First-principles data

formula & system & functional & remark & thermochemical threshold energy at 0 K [eV] \\
\hline
gas-phase dissociative electron attachment e⁻ + MoCl3(OEt) → MoCl2(OEt)⁻ + Cl & - & r²SCAN-D4//ωB97X-D3(BJ) & not checked against measurements & 2.04 \\
gas-phase dissociative ionization e⁻ + MgCpH → MgH⁺ + Cp + 2 e⁻ & - & PBE0-D3(BJ)//ωB97X-D3(BJ) & not checked against measurements & 10.60 \\
dissociative attachment of a free electron to BiF3 (gas phase, products BiF2⁻ and F) & - & B2GP-PLYP-D3(BJ)//ωB97X-D3(BJ) & not checked against measurements; a ground state's spin is unsure & 2.62 \\
appearance of H⁺ from gaseous AlHFCl under electron impact (co-products: AlFCl + 2 e⁻) & - & r²SCAN-D4//ωB97X-D3(BJ) & not checked against measurements & 17.03 \\
gas-phase dissociative ionization e⁻ + Co(MeCp)(CO)2 → Co(MeCp)(CO)⁺ + CO + 2 e⁻ & - & ωB97M-V//ωB97X-D3(BJ) & not checked against measurements; the double hybrid and the other functionals disagree; a ground state's spin is unsure & 8.22 \\
the gas-phase dissociative ionization e⁻ + MoCpMe → MoMe⁺ + Cp + 2 e⁻ & - & r²SCAN-D4//ωB97X-D3(BJ) & not checked against measurements & 10.52 \\
dissociative attachment of a free electron to GeH2(CF3) (gas phase, products GeH(CF3)⁻ and H) & - & ωB97M-V//ωB97X-D3(BJ) & not checked against measurements & 0.56 \\
formation of the CF3CFBr⁺/F⁻ ion pair in electron collisions with free C2F5Br molecules & parent molecule: bromopentafluoroethane & r²SCAN-D4//ωB97X-D3(BJ) & not checked against measurements & 10.36 \\